First-principles data

HISS predicts that Ge on Hf's site in HfZrO4 (Pc) (net spin 1 μB at charge -1 and 0 μB at charge -2) (remark: one charge is never the lowest (negative U); such values missed their lab check) has a spectral width of the emission at T = 0 K (e⁻ capture, initial q = -1) of 0.61 eV.

DFT-HSE06 gives a near-interface O_i at the Al0.25Ga0.75N(0001)/Al2O3 interface (0.9 Å into the amorphous Al2O3 from interface 1, the Ga face, (0001), of Al0.25Ga0.75N against Al2O3, bonded to 3 Al at charge +1, bonded to 3 Al at charge -2) (remark: one site in one model) a net spin moment, q = -2 of 0.00 μ_B, a nearest-neighbour distance of the O atom (O–Al), q = -2 of 1.762 Å and an IAO charge of the O atom, charge state -2 of -0.89 e.